Calculated properties

[r2SCAN] amorphous InGaZnO4 quenched at 3 K/ps, O atom (bonded to 1 In and 3 Zn; 2.98 Å from the defect) at an O vacancy (charge +2; the missing O was bonded to 1 In, 1 Ga and 1 Zn; nearest metals Zn at 2.3 Å, Zn at 2.8 Å, Ga at 3.0 Å, Ga at 3.0 Å and In at 3.2 Å) (remark: such values missed their lab check; a learned potential made the glass): C_Q(¹⁷O) = -2.95 MHz, quadrupolar asymmetry = 0.61
[LC-ωPBE-D3(BJ)/SMD//B3LYP-D4] aqueous-phase reaction between HF and GeH2(OH)(GeH3) forming GeH4 and GeH2F(OH), undissociated molecules at 1 mol/L in pure water, no explicit solvent (remark: checked against only a few measurements; the continuum hydrates HF too weakly): reaction free energy at 25 °C = -46.8 kJ mol⁻¹
[HISS] V_O defect in amorphous In-Ga-Zn oxide, In/Ga/Zn = 4/1/1, 174-atom sample no. 2, Fermi level at the conduction band minimum, against ½O2 (remark: a learned potential made the glass; not checked against measurements; corrected for the glass's own relaxation): min. E_f over sites (charge state +2) = 2.96 eV
[LAK + Boltzmann transport with a constant mean free path] TiCuGe in Pnma, r2SCAN structure, axes b < a < c (remark: the same calculation in r2SCAN missed its lab check): ordinary RH (B ∥ a, B → 0, 295 K) = 1.20 ×10⁻¹⁰ m³/C, initial slope dρ_H/dB of the ordinary Hall resistivity for B ∥ b at 295 K (negative if electron-like) = 4.64 ×10⁻¹⁰ m³/C, normal Hall coefficient at 295 K in a weak magnetic field parallel to c (negative for n-type conduction) = 1.42 ×10⁻¹⁰ m³/C, ordinary Hall effect (OHE) coefficient averaged over orientations at 295 K (weak field, negative for electrons) = 2.42 ×10⁻¹⁰ m³/C
[rev-vdW-DF2] CH3N(CH)CH2 adsorbed on Ir(111): smallest bond length between C of the adsorbate and Ir of the surface = 2.04 angstrom, smallest bond length between N of the adsorbate and Ir of the surface = 2.11 angstrom, maximum C-N bond length within the adsorbate = 1.50 angstrom
[rev-vdW-DF2] ring-C6 adsorbed on Al/Ni-terminated NiAl(110), ring-C6: a ring of bare carbon atoms: smallest bond length between C of the adsorbate and Al of the surface = 1.95 angstrom, smallest bond length between C of the adsorbate and Ni of the surface = 2.01 angstrom, maximum C-C bond length within the adsorbate = 1.45 angstrom
[r2SCAN] W in Im-3m, glide on (110) with slip vector 1/2[1-11], under 2% compressive biaxial strain in the plane: slip vector magnitude = 2.690 angstrom
[r²SCAN+rVV10 on r²SCAN geometries] LiNbO3 in R3c, cleavage on the (01-12) plane, LiNbO3-type structure, cut between atomic planes 0.98 Å apart, with Li outermost on one side and O on the other (remark: not checked against measurements): σ_max of the rigid traction–separation curve (estimated at the r²SCAN peak position) = 20.5 GPa